Calculated properties

According to r²SCAN+rVV10, the band of the O-H stretch of hydrogen-bonded OH bonded to two Al and Ti (the lower in wavenumber of 2 such; one mode per cell) at the reacting site after the step O-SiMe3* + TiCl4 → O-TiCl3* + SiMe3Cl (earlier: SiMe3(NMe2) binds at O-H and loses NMe2 as HNMe2) on hydroxylated α-Al2O3(0001) surface with 15.3 bridging OH groups per nm² (cell area 1.4 nm²) (remark: the product may have lower forms) has an average length of the stretching bonds of 0.983 angstrom, a Cartesian spring constant between the bonded atoms along the internuclear axis of 39.9 eV/Å² and a H-bond contact distance between H and O of 2.04 angstrom.
According to B3LYP-D4/C-PCM, TS3 (aq.) for breaking the Ga-O bond of cluster Ga(OH)F(H2O)-OGa(OH)2(H2O) (modelling Ga2O3) with H2O2, its O-O bond intact (3 further explicit waters, etchant at 1 mol/L, a path on which the metal first binds the new group; at this point: Ga-O breaks and H transfer) has a Ga-O bond distance (bond to the leaving group) of 2.746 angstrom and an imaginary frequency (absolute value) of 66 1/cm.
According to r²SCAN+rVV10, the band of the rock of GeH2 bonded to Ge and Si (mixed with the rock of GeH3 bonded to Ge; one mode per cell) at the reacting site after the step Ge2H6(g) → Ge2H5* + H* (at two bonded surface atoms (bare Si and bare Si)) on otherwise H-passivated (110) surface of Si (cell area 1.3 nm²) (remark: not checked against measurements; the product may have lower forms; less sure, as it couples to atoms that were held) has an out-of-plane IR intensity per cell of 0.0 km/mol.
According to r²SCAN+rVV10, an unsupported 6-cation-layer Hf0.5Zr0.5O2 (-111) slab cleaved from the monoclinic P21/c phase (alternating Hf and Zr layers, bare, 1 Zn and 1 V_O per 44 Å² cell with Zn substituted for Hf, dopants in the outermost cation layer) (remark: this method missed its lab check) has a Zn segregation energy relative to the central layer of the film, negative for favorable segregation of -1.922 eV per Zn.
At the r2SCAN level, Ge on Zr's site in ZrB2 (P6/mmm) (remark: not checked against measurements; may not be converged with the cell's size) shows a dissolution energy of Ge with elemental bulk Ge and Zr as reference states of 6.62 eV.
According to PBEsol on r²SCAN+rVV10 geometries, perovskite CaTiO3:Bi,Sc (1 Bi_Ca + 1 Sc_Ti per 8 f.u.) (SG P1, 1 SQS cell, unstressed, pc axes a ≤ b ≤ c) (remark: not checked against measurements) has an average BEC of Ti along a of 6.52 e, a mean Born charge of titanium in the b direction of 6.50 e, an average c-axis Born charge of titanium of 6.46 e, an average BEC of Sc along a of 4.65 e, a mean Born charge of scandium in the b direction of 4.69 e and an average c-axis Born charge of scandium of 4.73 e.
At the LAK on r²SCAN geometries level, an O atom (bonded to 2 In and 1 Ga; 3.87 Å from the defect) at an O vacancy (charge 0; the missing O was bonded to 1 In and 2 Ga; nearest metals Ga at 1.5 Å, In at 1.9 Å, Ga at 2.2 Å, Ga at 3.4 Å and Ga at 3.5 Å) in non-crystalline In–Ga–Zn oxide with [In]:[Ga]:[Zn] = 3:2:1 (remark: such values missed their lab check; a learned potential made the glass) shows a ¹⁷O quadrupolar coupling constant C_Q of 3.41 MHz.
According to r²SCAN ΔSCF on r²SCAN+rVV10 geometries, a surface Zr atom (bonded to 7 O, and to O of the adsorbate; 1.4 Å below the adsorbate-free surface's top heavy atom) beside reacted SiMe3(OMe) (split into C3H9Si (on O) and CH3O (on Zr)) on bare (-111) surface of monoclinic ZrO2 (coverage 0.75 × 10¹⁴ cm⁻²) (remark: its lab check passed, but had no case like this; its calibration, in a metal, may not carry over; other products may be lower; less sure for a transition metal in a compound) has a Zr 3d5/2 binding energy (referenced to the vacuum level of the adsorbate-free surface, calibrated to one measured line) of 186.44 eV.
According to ωB97M-V/SMD//B3LYP-D4, Ti–O bond cleavage by H3PO4 in the titanium silicate cluster model TiF3-OSi(OH)3 in aqueous solution (explicit solvation by 3 further H2O, 1 mol dm⁻³ etchant, mechanism in which the metal first coordinates the new ligand) (remark: this method missed its lab check; includes the metal's uptake of water; the metal may hold too few waters; forms with a further bridge, which can be much lower, were left out) has a product complex (PC) electronic energy relative to infinitely separated reactants of -125.2 kJ/mol.
At the r²SCAN+rVV10 level, a free-standing (201) slab of antipolar orthorhombic (Pbca) HfO2 with 8 cation layers (orientation given for a 10.0 × 5.2 × 5.0 Å bulk cell, each surface carrying 6 adsorbed H2O per 74 Å²) (remark: not checked against measurements) shows a d_1,2 (cation layers numbered from the surface, mean of both surfaces) of 1.666 angstrom, a d_2,3 (cation layers numbered from the surface, mean of both surfaces) of 1.818 angstrom, a d_3,4 (cation layers numbered from the surface, mean of both surfaces) of 1.761 angstrom and a d_4,5 (cation layers numbered from the surface, mean of both surfaces) of 1.786 angstrom.
According to HSE06, (V_N + F) near the interface of polar-oriented GaN with overlying Si3N4 (interface 1, GaN (0001) (Ga face)/amorphous Si3N4, d = 1.2 Å into the Si3N4) (remark: one site in one model; a metastable level; this method missed its lab check) has a +2/+1 CTL relative to the GaN VBM of 2.61 eV and a +1/0 CTL relative to the GaN VBM of 2.01 eV.
At the HSE06 on r²SCAN geometries level, an In atom (bonded to 5 O; 3.60 Å from the defect) at an O vacancy holding one H (charge +1; as H on metal; the missing O was bonded to 1 Ga and 3 Zn; nearest metals Zn at 2.0 Å, Zn at 2.2 Å, Ga at 2.3 Å, Zn at 2.7 Å and Zn at 3.3 Å) in non-crystalline In–Ga–Zn oxide with [In]:[Ga]:[Zn] = 2:1:2 (remark: such values missed their lab check, which had only other elements; a learned potential made the glass) shows a ¹¹⁵In quadrupolar coupling constant C_Q of -245 MHz.